{"formula": "CuNi6Rh", "sg": "P4/mmm, No. 123", "xc": "DFT (PBEsol)", "density of states within about 0.2 eV of the Fermi energy [states/eV per atom]": 1.329, "DOS spin polarization near E_F [%]": -49.96, "largest atomic spin magnetic moment [μ_B]": 0.729}
{"formula": "NiAuIn", "sg": "Imma", "case": "+1.6% uniaxial strain along [010], other dimensions held", "xc": "WC", "density of states within about 0.2 eV of the Fermi energy [states/eV per atom]": 0.459, "energy difference ΔE with respect to the unstrained lattice [meV per atom]": 1.875, "uniaxial stress σ (positive in tension) [GPa]": 2.111}
{"formula": "AlC2Hf4Se", "sg": "P-6m2, No. 187", "xc": "hybrid DFT (HSE06)", "density of states within about 0.2 eV of the Fermi energy [states/eV per atom]": 0.144}
{"formula": "FeInSc3", "sg": "Pm-3m, No. 221", "xc": "r2SCAN-L", "density of states within about 0.2 eV of the Fermi energy [states/eV per atom]": 0.834}
{"formula": "CsIn2P", "sg": "I41/amd, No. 141", "xc": "DFT (r2SCAN)", "density of states within about 0.2 eV of the Fermi energy [states/eV per atom]": 0.665}
{"formula": "In2Te", "sg": "Cm, No. 8", "xc": "r2SCAN-L", "remark": "doubtful", "density of states within about 0.2 eV of the Fermi energy [states/eV per atom]": 0.212}
{"formula": "A15 trimolybdenum silicide", "sg": "Pm-3n, No. 223", "xc": "WC", "remark": "doubtful", "density of states within about 0.2 eV of the Fermi energy [states/eV per atom]": 0.501}
{"formula": "InPbPt", "sg": "P4/nmm, No. 129", "case": "constrained to the PtAlIn lattice", "xc": "DFT (PBEsol)", "density of states within about 0.2 eV of the Fermi energy [states/eV per atom]": 0.304}
{"formula": "CaNi3Si2", "sg": "P6/mmm, No. 191", "xc": "rMS-RPBEl", "density of states within about 0.2 eV of the Fermi energy [states/eV per atom]": 0.607}
{"formula": "Li4Pd2GaAl", "sg": "P-6m2", "xc": "hybrid DFT (HSE06)", "density of states within about 0.2 eV of the Fermi energy [states/eV per atom]": 0.303}
{"formula": "AuBiIn2Sn", "sg": "P3m1, No. 156", "case": "(0001) in-plane biaxial strain of +3%, no out-of-plane cell relaxation", "xc": "SCAN+rVV10", "density of states within about 0.2 eV of the Fermi energy [states/eV per atom]": 0.461, "energy difference ΔE with respect to the unstrained lattice [meV per atom]": 16.76, "mean in-plane normal stress in the tension-positive convention [GPa]": 3.234}
{"formula": "AsSSc4SeTe", "sg": "P2/m, No. 10", "case": "constrained to the Sc4SbTeSeS lattice", "xc": "DFT (LDA)", "density of states within about 0.2 eV of the Fermi energy [states/eV per atom]": 0.541}
{"formula": "F6HgNa2", "sg": "Fm-3m, No. 225", "xc": "DFT (PBEsol)", "density of states within about 0.2 eV of the Fermi energy [states/eV per atom]": 0.756}
{"formula": "Ge2Nb2Si4W", "sg": "C2/m, No. 12", "case": "+1% strain applied along the [001] axis", "xc": "DFT (PBEsol)", "density of states within about 0.2 eV of the Fermi energy [states/eV per atom]": 0.273, "energy difference ΔE with respect to the unstrained lattice [meV per atom]": 1.639, "uniaxial stress σ (positive in tension) [GPa]": 3.590}
{"formula": "Hf3N4Sc2", "sg": "P-3m1, No. 164", "xc": "DFT (PBEsol)", "density of states within about 0.2 eV of the Fermi energy [states/eV per atom]": 0.320}
{"formula": "Mo3NbZr2", "sg": "R-3m, No. 166", "xc": "mBEEF", "density of states within about 0.2 eV of the Fermi energy [states/eV per atom]": 0.665}
{"formula": "CrRu3", "sg": "Pm-3m", "case": "+2.4% uniaxial strain along [001]", "xc": "GW (G₀W₀@PBE)", "density of states within about 0.2 eV of the Fermi energy [states/eV per atom]": 0.927, "average Fermi velocity [10⁵ m/s]": 4.248}
{"formula": "BiS3Sc4", "sg": "I4/mmm, No. 139", "case": "-2% strain applied along the [110] axis", "xc": "DFT (LDA)", "density of states within about 0.2 eV of the Fermi energy [states/eV per atom]": 0.488}
{"formula": "Hf2B3", "sg": "Cmcm", "xc": "DFT (r2SCAN)", "density of states within about 0.2 eV of the Fermi energy [states/eV per atom]": 0.263}
{"formula": "MnCo2Ga3", "sg": "P4/mmm", "xc": "MS1", "density of states within about 0.2 eV of the Fermi energy [states/eV per atom]": 0.385, "DOS spin polarization near E_F [%]": -11.03, "largest atomic spin magnetic moment [μ_B]": 2.641}
{"formula": "gallium selenide (GaSe)", "sg": "F-43m, No. 216", "xc": "hybrid DFT (HSE06)", "density of states within about 0.2 eV of the Fermi energy [states/eV per atom]": 0.646, "average Fermi velocity [10⁵ m/s]": 4.679}
{"formula": "HfNbO6Pb2", "sg": "Fm-3m, No. 225", "xc": "hybrid DFT (HSE06)", "density of states within about 0.2 eV of the Fermi energy [states/eV per atom]": 0.406}
{"formula": "2H-tantalum disulfide", "xc": "DFT (LDA)", "density of states within about 0.2 eV of the Fermi energy [states/eV per atom]": 0.793}
{"formula": "Hf3Sn", "sg": "Pm-3n", "xc": "WC", "density of states within about 0.2 eV of the Fermi energy [states/eV per atom]": 1.218}